PBE predicts that hexagonal lanthana [P3̄m1] (remark: doubtful: it includes the strain energy of another functional's geometry) has an energy relative to the Ia3̄ phase of 25.02 meV per atom.